Mo(CH2CHCH2)Cp(CO)2 adsorbed on Mo(111) by detailed balance with unit sticking on RPBE//rev-vdW-DF2 (remark: the same calculation in rev-vdW-DF2 missed its lab check on binding energies; some starts fell apart, so it may be short-lived) => log10(k_d/s⁻¹) for desorption at 200 °C 7.9, log10(k_d/s⁻¹) for desorption at 300 °C 10.1, log10(k_d/s⁻¹) for desorption at 400 °C 11.6